Computed values

crystal & space group & functional & result \\
\hline
K5Pb24 & I-43m & r²SCAN & C11 51.1 GPa; C12 22.2 GPa; C44 5.8 GPa \\
Ni2ZnSi2 & P-3m1 & r²SCAN & C11 260 GPa; C12 103 GPa; C13 110 GPa; C33 392 GPa; C44 62.9 GPa; C14 -5.6 GPa \\
Hf2TaGe6 & C222 & r²SCAN & C44 86.6 GPa; C55 91.8 GPa; C66 112 GPa \\
Y4NiPd3 & Pm & r²SCAN & C44 33.5 GPa; C55 27.8 GPa; C66 37.9 GPa; C15 -1.8 GPa; C25 0.7 GPa; C35 -1.1 GPa \\
Mn2Si & Pnma & r²SCAN & C44 94.1 GPa; C55 42.6 GPa; C66 127 GPa \\
Ru2As3P & Pm & r²SCAN & C11 344 GPa; C12 112 GPa; C13 106 GPa; C22 280 GPa; C23 43.0 GPa; C33 415 GPa \\
pseudowollastonite-type BaGeO3 & C2/c & r²SCAN & C11 84.7 GPa; C12 38.7 GPa; C13 53.3 GPa; C22 84.7 GPa; C23 54.5 GPa; C33 125 GPa \\
C4H4O4 & Pc & r²SCAN+rVV10 & C11 21.0 GPa; C12 5.7 GPa; C13 13.5 GPa; C22 85.8 GPa; C23 13.3 GPa; C33 28.2 GPa \\
La6AsP2Se3 & C2/m & r²SCAN+rVV10 & C44 76.6 GPa; C55 35.4 GPa; C66 30.7 GPa; C15 21.8 GPa; C25 -11.5 GPa; C35 -8.4 GPa \\
La4Pd12Al & Im-3m & r²SCAN & C11 164 GPa; C12 98.0 GPa; C44 23.1 GPa \\
Zr2Fe3Ga4 & Fmmm & r²SCAN & C44 86.4 GPa; C55 29.3 GPa; C66 73.1 GPa \\
CrCoAlB2 & Amm2 & r²SCAN & C11 375 GPa; C12 98.1 GPa; C13 114 GPa; C22 421 GPa; C23 115 GPa; C33 329 GPa \\
AgScCr2O7 & C2 & r²SCAN+U & C44 50.9 GPa; C55 44.3 GPa; C66 27.4 GPa; C15 -6.3 GPa; C25 16.9 GPa; C35 11.5 GPa \\
K3AgSn3Se8 & P4/nbm & r²SCAN+rVV10 & C11 36.4 GPa; C12 10.7 GPa; C13 13.0 GPa; C33 63.2 GPa; C44 10.3 GPa; C66 11.4 GPa \\
LaTaO4 & C2/c & r²SCAN & C11 248 GPa; C12 68.5 GPa; C13 117 GPa; C22 186 GPa; C23 102 GPa; C33 255 GPa \\
B20 PdAl & - & r²SCAN & C11 273 GPa; C12 113 GPa; C44 69.7 GPa \\